{"formula": "tetragonal (P42/nmc) HfO2 with Sr on 3.12% of the cation sites and Nb on 6.25% of the cation sites", "case": "stress-free, one quasi-random Hf29Nb2SrO64 cell", "xc": "HSE06 on r2SCAN+rVV10 geometries", "remark": "the same calculation in r2SCAN+rVV10 missed its lab check; the tetragonal cell is distorted, and is tetragonal only on average", "energy difference from the polar Pca2_1 phase, E − E(Pca2_1) [meV per formula unit]": 38.8}
{"formula": "zinc-blende AsGa", "case": "vacancy–zinc defect pair (V_As–Zn_Ga), in its lowest form at each charge", "xc": "hybrid DFT (HSE06)", "(0/+2) thermodynamic transition level above the valence band edge [eV]": 0.34, "pressure coefficient of the energy separation from the VBM up to the (+2/0) level [meV/GPa]": -96, "shift per unit pressure of the (+2/0) trap depth measured from the conduction band edge, E_C − E_T [meV/GPa]": 213}
{"formula": "unsupported (001) nanosheet comprising 6 cationic layers of m-Hf₀.₅Zr₀.₅O₂ (P21/c)", "case": "Hf and Zr in alternate planes, 2×1 cell, bare, doped with 1 Ce for Hf per 53 Å² cell, dopants in the outermost cation layer at the face with the lower vacuum level before doping", "xc": "LDA on r2SCAN+rVV10 geometries", "remark": "the same calculation in r2SCAN+rVV10 missed its lab check", "segregation energy per Ce atom from the film center, negative if favored [eV per Ce]": -1.003}
{"formula": "α-quartz SiO₂(0001) surface with a coverage of 9.7 F per nm²", "case": "etch step (*O)2SiF2 + F(g) → (*O)SiF3 + *O• (F• breaking the Si-O back bond, from the Si side), 1.44 nm² cell", "xc": "transition-state theory on HSE06-D3(BJ)//r2SCAN+rVV10", "remark": "this method missed its lab check on barriers; semilocal DFT tends to lower or remove radicals' barriers", "log10(rate/s⁻¹) per free site, from the gas at 1 Torr and 25 °C": -5.7, "log10(rate/s⁻¹) per free site, from the gas at 1 Torr and 250 °C": -1.7, "log10(rate/s⁻¹) per free site, from the gas at 1 Torr and 600 °C": 0.6}
{"formula": "sapphire (Al₂O₃)", "case": "scandium on the aluminum site, charge -1, spin 1/2, about C1 symmetry, nucleus: O with 4 Al at 1.85 to 1.97 Å, 3.32 Å from the atom with the most spin, mean of 2 alike", "xc": "hybrid DFT (HSE06)", "¹⁷O A_iso [MHz]": -17.0, "A_dip(¹⁷O) (A∥ = A_iso + 2A_dip) [MHz]": -1.16, "¹⁷O quadrupolar coupling constant C_Q [MHz]": 2.33, "η_Q": 0.39, "Voronoi spin population of the atom [electrons]": 0.021, "PAW-sphere s spin population of the atom [electrons]": 0.002}
{"formula": "Ti(0001) with one Ti atom 2.2 Å below the surface replaced by Pd", "xc": "BEEF-vdW on rescaled rev-vdW-DF2 geometries", "remark": "the same calculation in rev-vdW-DF2 missed its lab check on pure metals; magnetic, but relaxed without spin", "E_f(Pd_Ti) with respect to solid Pd and Ti [eV]": -0.50, "E_seg (vs. equivalent site 4.5 Å deep, negative when this site is preferred) [eV]": 0.36}
{"formula": "Si(100)-(2×1), with one H on each dimer atom", "case": "reaction Si-H* + BCl3 → Si-Cl* + BHCl2 (ligand's swap with surface hydrogen), 1.18 nm² cell", "xc": "r2SCAN+rVV10", "ΔE_ZPE for the forward barrier from the adsorbed state [eV]": 0.03, "vibrational zero-point contribution to the saddle-point energy relative to the reactants at infinite separation [eV]": 0.04, "zero-point correction to the adsorption energy of the unreacted molecule [eV]": 0.01, "zero-point vibrational energy (ZPVE) correction to the energy of reaction, from separated reactants to separated products [eV]": 0.03}
{"formula": "amorphous In-Zn oxide (In:Zn = 5:1)", "case": "In atom (neighbours O at 2.09, 2.13, 2.18, 2.18 and 2.18 Å; H at 1.87 Å; nearest metal In at 3.13 Å; 1.87 Å from the defect) at an O vacancy with one H 3.7 Å away (charge -1; as H on metal; the missing O was bonded to 3 In; the metals nearest to the vacant site are In at 1.9 Å, In at 2.0 Å, In at 2.4 Å, In at 2.7 Å and Zn at 4.0 Å)", "xc": "LAK ΔSCF on r2SCAN geometries", "remark": "not checked against measurements; a learned potential made the glass; the structure isn't a minimum in HSE06; it may ionize in a larger cell; metals trap two of the electrons, and in HSE06 such forms are almost never as stable as charge +1; without the cell's charged background, about 0.2 eV higher per unit of positive charge", "ΔBE(In 3d) relative to the In mean in the defect-free film [eV]": -0.69}
{"formula": "orthorhombic Hf₀.₅Zr₀.₅O₂(100)/amorphous SiO₂ stack", "case": "O vacancy (charge 0; 5.7 Å into the amorphous SiO2 from the interface; nearest its centre are Si at 1.4 Å, Si at 1.4 Å and O at 2.3 Å) in a stack", "xc": "PBEsol on HSE06 geometries", "remark": "atoms' shifts narrowly missed their lab check; one small model of the interface; the alloy is an ordered stand-in", "defect-induced ΔE_B(Si 2p) (initial state, averaged over 2 atoms 1.4 Å from the defect center) [eV]": -0.31, "defect-induced O 1s XPS binding energy shift in the initial-state approximation for the one atom of the lower-valued of 2 types located 2.3 Å from the center of the defect [eV]": -0.07, "initial-state O 1s BE shift due to the defect for the atom with the higher of 2 distinct values 2.3 Å from its center [eV]": 0.04, "defect-induced ΔE_B(O 1s) (initial state, averaged over 2 atoms 2.5 Å from the defect center) [eV]": -0.07, "initial-state O 1s BE with the defect minus that without it, for one atom 2.6 Å from the defect center [eV]": -0.18, "defect-induced O 1s XPS binding energy shift in the initial-state approximation for the one atom of the lower-valued of 2 types located 2.7 Å from the center of the defect [eV]": -0.09}
{"formula": "H diffusion along the Ir(111)/N-terminated TiN(111) coincidence interface", "case": "matched at 16:13 surface cells, rotated by 13.9°, TiN strained by 0.8% and 0.8%", "xc": "DFT (r2SCAN)", "remark": "this method missed its lab check; an idealized interface", "relative energy of substitutional H, referenced to the most stable H state there [eV]": 0.39, "ΔE(H_i) relative to the most stable H state there [eV]": 0.00}
{"formula": "Hf", "sg": "P63/mmc", "case": "Au on Hf's site", "xc": "RPBE on r2SCAN geometries", "remark": "not checked against measurements", "solution energy of Au relative to bulk Au [eV]": -0.52}
{"formula": "Re-substituted 2H-MoSe₂ (P63/mmc, 4.17% of Mo replaced, N_Re = 6.7×10²⁰ cm⁻³)", "case": "bulk layered crystal, periodic array of neutral dopants, at the undoped r2SCAN+rVV10 lattice, site symmetry -6m2", "xc": "r2SCAN+rVV10", "remark": "not checked against measurements", "mean bond distance between the rhenium atom and its first neighbours [Å]": 2.511, "displacement Δr of Re relative to the host lattice site [Å]": 0.00, "average nearest-neighbor distance of the replaced atom in the undoped crystal [Å]": 2.530}